- PbSrSSe (P4/mmm): r²SCAN formation energy -1.54 eV/atom
- SnGe3 (Cmcm): BEEF-vdW formation energy 0.03 eV/atom
- alpha-NaFeO2-type HfSrN2: DFT-LDA formation energy -1.82 eV/atom
- NbTiHfGe (P4mm): HSE formation energy -0.37 eV/atom
- Zn3PbSe4 (R3m): PET-MAD-S 1.6+D3(BJ) (machine-learned potential) formation energy -0.71 eV/atom
- SnTiSr4O8 (C2/m): GGA-PBEsol formation energy -2.81 eV/atom
- Mn2As3P5 (P1): r²SCAN formation energy -0.19 eV/atom
- Bi3Cd4Cs (P4/mmm): PET-MAD-S 1.6 (machine-learned potential) formation energy -0.22 eV/atom
- HfCa2OS3 (Immm): LAK formation energy -2.44 eV/atom
- InKS (P2_1/m): DFT-LDA (remark: doubtful: it relaxed to a cell whose proportions differ from the given one's by over 8%) formation energy -0.82 eV/atom
- NbScSe4 (P2/c): LAK (remark: doubtful: it includes the strain energy of another functional's geometry) formation energy -1.07 eV/atom
- GaAlSe2 (P-6m2): vdW-DF2 formation energy -0.75 eV/atom
- Mg2Hg4SeTe5 (Cm): SevenNet-l3i5 (machine-learned potential) formation energy -0.42 eV/atom
- Pd2Sc3Mg (P4/mmm): MS1 formation energy -0.67 eV/atom
- Na2LaSbTe4 (P2/m): r²SCAN formation energy -1.09 eV/atom
- K2Mg2PBi (P4mm): PET-MAD-S 1.6 (machine-learned potential) formation energy -0.69 eV/atom